Simulation summary

second transition state for Ge–O bond cleavage by aqueous F⁻ in the GeO₂ cluster model Ge(OH)₃-OGe(OH)₃, 3 further explicit waters, etchant at 1 mol/L, associative path; at this point: Ge-O breaks | B3LYP-D4/C-PCM | internuclear distance of the scissile Ge–O bond to the leaving group: 2.765 Å | modulus of the imaginary frequency ω_i: 94 cm^-1
Si(100)-(2×1) with Cl-saturated dimers (1 Cl on each dimer Si), one impact of a neutral 50 eV Ar atom, incident at 75° from the normal, on a line that passes 0.97 Å from Cl 1.9 Å above the top and 0.70 Å from Cl 1.9 Å above the top, slab at 0 K, at the moment of the greatest force on the projectile | r2SCAN+rVV10 on r2SCAN geometries (remark: not checked against measurements; one trajectory, not a mean) | relative potential energy (reference: substrate at rest, projectile far from the surface): 6.23 eV
TiBr₄ + CH₃OH → Ti(CH₃O)Br₃ + HBr TS (protolysis, gas phase), on the singlet potential energy surface | ωB97X-D3(BJ) | H-Br distance (forming bond): 1.59 Å | Mayer bond order of the developing hydrogen–bromine bond: 0.64
saddle point for the gas-phase SnCl₄ + BH₃ → SnHCl₃ + BH₂Cl ligand-exchange reaction, on the singlet potential energy surface | ωB97X-D3(BJ) | B-Cl distance (forming bond): 2.01 Å | Mayer bond order of the developing boron–chlorine bond: 0.72
HI on β-Si₃N₄(0001) with surface coverages of 6.0 NH₂/nm² and 6.0 NH/nm², intact molecule, surface coverage 0.67 nm^-2 | HSE06-D3//r2SCAN+rVV10 (remark: not checked against measurements; at best metastable, as a reacted form is lower in r2SCAN+rVV10) | adsorption energy E_ads (negative = exothermic): -0.34 eV
4H-SiC, Zn dopant on a Si site (ZnSi), 4H polytype, charge -1, spin 1/2, on the hexagonal site of Si, about Cs symmetry, nucleus: C with 3 Si at 1.82 to 1.83 Å and 1 Zn at 2.00 Å, 3.35 Å from the atom with the most spin, mean of 2 alike | HSE | ¹³C hyperfine A-tensor eigenvalue closest to zero: 0.09 MHz | principal ¹³C hyperfine coupling constant of intermediate magnitude: 0.57 MHz | principal ¹³C hyperfine coupling constant of largest magnitude: 21.7 MHz | core spin-polarisation contribution to the ¹³C Fermi contact term: -8.05 MHz
tetragonal LaRhAs in I4₁md, cell and coordinates from the r²SCAN meta-GGA | r2SCAN + spin-orbit coupling | (ρ₀λ)_a, constant mean free path: 19.0 ×10⁻¹⁶ Ω m² | c-axis ρ₀λ figure of merit in the constant-mean-free-path approximation: 31.4 ×10⁻¹⁶ Ω m² | resistivity-mean free path product ρλ in the constant-λ approximation (from the orientationally averaged conductivity): 21.9 ×10⁻¹⁶ Ω m²
isolated system of one neutral chromium atom and one neutral niobium atom, lowest-lying state found, measured from the free-atom dissociation limit | scalar-relativistic r2SCAN (remark: not checked against measurements) | pair potential V(r) at r = 0.6 Å: 920.8 eV | pair potential V(r) at r = 0.7 Å: 525.8 eV | pair potential V(r) at r = 0.8 Å: 293.2 eV | pair potential V(r) at r = 0.9 Å: 166.3 eV | pair potential V(r) at r = 1 Å: 95.78 eV | pair potential V(r) at r = 1.1 Å: 55.02 eV
rhombohedral InGaZnO₄ (R3m) with W substituting for 11.1% of the Zn (1.4×10²¹ dopants per cm³), gallium and zinc occupying different crystal layers, neutral dopant superlattice, r2SCAN cell parameters of the undoped host, site symmetry m (C_s), SOC excluded | HSE06 on r2SCAN geometries (remark: not checked against measurements) | carrier group velocity at the Fermi surface divided by that of the pristine host band, corrected for the array's zone folding: 1.04 | spectral weight retained by the unfolded band at E_F: 96 % | tungsten admixture in the band at the Fermi energy: 1.5 % | pre-doping band weight on the replaced atom at E_F: 1.2 %
gas-phase ion-pair formation e⁻ + Hf(NMe2)2(OiPr) → Hf(NMe2)(OiPr)⁺ + NMe2⁻ + e⁻ | ωB97M-V//ωB97X-D3(BJ) (remark: not checked against measurements) | thermodynamic threshold (T = 0 K): 9.10 eV
gaseous ZrClBr2, name: dibromochlorozirconium | ωB97M-V//ωB97X-D3(BJ) (remark: a ground state's spin is unsure) | Zr 4d character of the excess-electron orbital in the relaxed anion: 83 % | Br 4p character of the excess-electron orbital in the relaxed anion: 11 % | excess-electron orbital weight outside the occupied free-atom shells (relaxed anion): 6 % | RMS radius of the excess-electron orbital in the relaxed anion: 1.6 Å
gas-phase dissociative ionization e⁻ + Hdmae → (CH3)2NCH2CH2 + OH⁺ + 2 e⁻, parent molecule: 2-dimethylaminoethanol | r2SCAN-D4//ωB97X-D3(BJ) | thermodynamic threshold (T = 0 K): 16.77 eV
SiOCH model surface of methylated a-SiO₂ (2.8 Si-CH₃/nm², 1.4 OH/nm²), reaction OH* + toluidine → C7H8N* + H2O (toluidine = p-toluidine), 1.45 nm² surface unit cell, gas-phase pressure of 10 Pa | transition-state theory on rev-vdW-DF2//r2SCAN+rVV10 (remark: this method missed its lab check on sticking probabilities; one patch of a glass that a learned potential made; the slab may have a lower form) | log10 of the net rate per site in s⁻¹ at 150 °C, ignoring competing reactions: -12.9 | log10 of the net rate per site in s⁻¹ at 250 °C, ignoring competing reactions: -10.9 | log10 of the net rate per site in s⁻¹ at 350 °C, ignoring competing reactions: -9.5 | log10 of the net rate per site in s⁻¹ at 450 °C, ignoring competing reactions: -8.4
isolated system of one neutral argon atom and one neutral technetium atom, lowest-energy electronic state found | scalar-relativistic r2SCAN | ε_HOMO(R = 2 Å): -3.69 eV | ε_HOMO(R = 2.2 Å): -3.72 eV | ε_HOMO(R = 2.4 Å): -3.53 eV | ε_HOMO(R = 2.6 Å): -3.45 eV | ε_HOMO(R = 2.8 Å): -3.44 eV | ε_HOMO(R = 3 Å): -3.46 eV
gas-phase reaction PBr2 → PBr + Br | r2SCAN-D4//PBE0-D3(BJ) | bond-breaking enthalpy at 298 K: 268.9 kJ/mol
splitting of the Si–O linkage of Si(OSiH₃)₂(NH₂)-OSiH₃ (a molecular model of silicon oxynitride) by the F⁻ anion in aqueous media, 3 additional explicit H₂O, etchant at 1 mol L⁻¹, associative reaction path | r2SCAN-D4/SMD//B3LYP-D4 (remark: this method missed its lab check) | ΔG‡ at 25 °C (maximum rise in G from the reactants or any prior minimum): 64.3 kJ/mol | per-bond log10 TST rate (rate in s⁻¹) for 1 M etchant at T = 25 °C: 1.5
the gas-phase dissociative electron attachment e⁻ + NSi2H6 → SiH3N + SiH3⁻, parent molecule: disilylaminyl radical | CCSD(T)//ωB97X-D3(BJ) (remark: not checked against measurements) | thermodynamic threshold (T = 0 K): 2.64 eV
1L α-In₂Se₃, at +1% biaxial strain, uniform polarization reversal at fixed lattice, starting with the fourfold metal below and sixfold above, s is the path length over all atoms | r2SCAN+rVV10 (remark: not checked against measurements) | height of the middle anion above the metals' mean at s = 0.27 Å: 0.41 Å | height of the middle anion above the metals' mean at s = 0.55 Å: 0.40 Å | height of the middle anion above the metals' mean at s = 0.83 Å: 0.36 Å | height of the middle anion above the metals' mean at s = 1.05 Å: 0.33 Å | height of the middle anion above the metals' mean at s = 1.31 Å: 0.28 Å | height of the middle anion above the metals' mean at s = 1.58 Å: 0.23 Å
Ni(CH2CHCH2)Cp adsorbed on Al/Ni-terminated NiAl(110) | detailed balance with unit sticking on rev-vdW-DF2 (remark: this method missed its lab check on binding energies) | log10 k_des(200 °C) in s⁻¹: 10.8 | log10 k_des(300 °C) in s⁻¹: 11.7 | log10 k_des(400 °C) in s⁻¹: 12.4
monoclinic ScAl₇N₈ in Cm, Ga dopant on a Sc site (GaSc), ordered compound, μ_i set to the pure elements | r2SCAN with HSE06 band edges (remark: not checked against measurements) | formation energy ΔE_f with the Fermi level at the center of the bandgap: 1.71 eV | equilibrium charge state for a mid-gap Fermi level: 0.00 e
H interstitial near the m-HfO₂(001)/a-SiO₂ interface, in monoclinic HfO₂, 2.3 Å from interface 2, bonded to 1 O in the +1 charge state and to 2 Hf in the -1 charge state | HISS (remark: one site in one model; shallow levels aren't counted; its depth differs with its charge) | lowest-energy charge state with the Fermi level at the valence-band maximum of monoclinic HfO₂: 1 e | lowest-energy charge state with E_F at the CBM of monoclinic HfO₂: -1 e
formation of surface-bound C₆H₆ and O from adsorbed cyclo[CH(O)CHCHCHCHCH] on Ru(101̄1) | rev-vdW-DF2 (remark: not checked against measurements) | ΔE of reaction with adsorbates at infinite separation: -1.16 eV
amorphous In-Zn oxide (In:Zn = 1:1), O atom (of a hydroxyl; neighbours Zn at 1.97 Å (which has 4 O), Zn at 2.06 Å (4 O), Zn at 2.46 Å (5 O); H at 1.024 Å; 1.02 Å from the defect) at interstitial H (charge +1; as a hydroxyl; nearest metals Zn at 2.2 Å, Zn at 2.3 Å, In at 2.4 Å, Zn at 2.8 Å and In at 2.9 Å) | LAK ΔSCF on r2SCAN geometries (remark: a learned potential made the glass; without the cell's charged background, about 0.2 eV higher per unit of positive charge) | ΔE_B(O 1s) with respect to the pristine-film O average: 0.75 eV
the second transition state in the aqueous oxidation of the Si-Ge bond of Si(OSiH3)3-GeH3 (a cluster model of SiGe under its native oxide) by H2O2, 3 further explicit waters, etchant at 1 mol/L, multistep oxidation; at this point: Ge-O forms, Si-Ge breaks, O-O breaks and 2 H transfers | B3LYP-D4/C-PCM | internuclear distance of the scissile Si–Ge bond to the leaving group: 2.466 Å | modulus of the imaginary frequency ω_i: 568 cm^-1
gas-phase ion-pair formation e⁻ + GaCl2(NEt2) → GaCl(NEt2)⁺ + Cl⁻ + e⁻ | r2SCAN-D4//ωB97X-D3(BJ) (remark: not checked against measurements) | thermodynamic threshold (T = 0 K): 7.45 eV
the gas-phase reaction TeEtCl → TeCl + Et | PBE0-D3(BJ) (remark: spin-orbit coupling is treated only roughly) | bond-breaking enthalpy at 298 K: 210.2 kJ/mol | ΔS of reaction at T = 298 K and p = 1 bar: 162 J/(mol K)
cubic RhAl in Pm3̄m, isolated [100] nanowire with a diameter of 1.46 nm, made, 38 atoms per unit cell, composition Al₁₉Rh₁₉ | r²SCAN (remark: this method missed its lab check on elements' work functions) | Φ: 4.16 eV
monoclinic HfZrO₄ in Pc, Pt dopant on a Hf site (PtHf), net magnetization 0 μB (q = -2), 1 μB (q = -3), metastable geometry for q = -2 | HISS (remark: it has rearranged away from the named sites; one charge is never the lowest (negative U); such values missed their lab check) | Franck–Condon relaxation energy in charge state -2 after a vertical transition from charge state -3: 1.92 eV | S_HR in charge state -2, from the geometry of charge state -3: 44 | energy of the effective phonon mode at charge -2, 1D configuration coordinate for the -2/-3 transition: 41 meV | Franck–Condon relaxation energy in charge state -3 after a vertical transition from charge state -2: 1.89 eV | S_HR in charge state -3, from the geometry of charge state -2: 61 | energy of the effective phonon mode at charge -3, 1D configuration coordinate for the -2/-3 transition: 28 meV
monoclinic HfO2 in P21/c, In on Hf's site next to Si on Hf's site, charge -1, C1 symmetry | RPBE at r2SCAN's lattice | average Si–O bond length over 2 bonds to the defect Si: 1.658 Å
clean (100) surface of TiN, surface Ti atom (bonded to 5 N, and to Cl of the adsorbate; 0.1 Å below the adsorbate-free surface's top heavy atom; one of 2 alike) beside the adsorbed product of the step HfCl3* → HfCl2* + Cl* (earlier: HfCl4 dissociates at its bond to Cl), adsorption density 0.86 nm⁻² | r2SCAN ΔSCF on r2SCAN+rVV10 geometries (remark: its lab check passed, but had no case like this; the product may have lower forms) | ΔE_B(Ti 2p3/2) relative to the substrate line: 0.06 eV | initial-state Ti 2p3/2 chemical shift referenced to the substrate signal: 0.12 eV | core-hole screening contribution to the Ti 2p3/2 BE shift relative to the substrate signal: -0.06 eV
C in Fd-3m, interstitial Fe, charge +1, 1 unpaired electron, no free-carrier scattering, 1e20 defects/cm³ | HSE06 (partly with r2SCAN force constants) + T-matrix and Boltzmann transport (remark: the same calculation in r2SCAN missed its lab check on dopants that give free carriers; leaves out scattering by the defect's spin or reorientation; from a small supercell, whose images affect the defect strongly) | LTC at 300 K with the defect modelled as massless and altering only the interatomic force constants: 494 W m-1 K-1
BCl3 adsorbed on bare W(110), coverage 0.88 per nm², intact | vdW-DF2 (remark: at best metastable, as a reacted form is lower in r2SCAN+rVV10) | shortest bond length between an B atom of the adsorbate and an W atom of the surface: 2.43 Å